Calculated properties

Compound & Space group & Case & Theory & Result \\
\hline
cadmium oxide & Pm-3n, No. 223 & neutral oxygen monovacancy, 24-atom cell & r2SCAN & onset of strong absorption (10 per μm) 1.430 eV; reflectance at 589 nm 21.21 %; refractive index at 589 nm 2.228; extinction coefficient at 589 nm 0.944; refractive index at 193 nm 1.629; extinction coefficient at 193 nm 0.526 \\
Zr6RuSi2 & P-62m & - & HSE06 & calculated band gap 0.0 eV \\
gallium selenide & P-6m2, No. 187 & beryllium substitutional on selenium (site 1 of 2), 1 in 16 & r²SCAN+D3(BJ) & lattice constant a 3.754 Å; lattice constant c 15.91 Å; mean distance from the doped site to its 3 nearest neighbours 2.307 Å; change in volume per atom -1.115 % \\
NbPd2 & Immm & In substituting for Pd, 1 in 18 & PBEsol & substitution energy 0.5 eV \\